* Na$_3$Fe$_3$(PO$_4$)$_4$ (C2/c): r²SCAN+U ΔE to next VB (same spin) 0.01 eV